gaseous Ru(CO)3(N2), name: tricarbonyl(dinitrogen)ruthenium | G0W0@ωB97X-D3(BJ)//ωB97X-D3(BJ) (remark: not checked against measurements) | BE of occupied level 1 (levels counted from the highest, degeneracies grouped): 7.8 eV | BE of occupied level 2 (levels counted from the highest, degeneracies grouped): 8.2 eV | BE of occupied level 3 (levels counted from the highest, degeneracies grouped): 8.9 eV | BE of occupied level 4 (levels counted from the highest, degeneracies grouped): 9.9 eV | BE of occupied level 5 (levels counted from the highest, degeneracies grouped): 14.3 eV | BE of occupied level 6 (levels counted from the highest, degeneracies grouped): 15.0 eV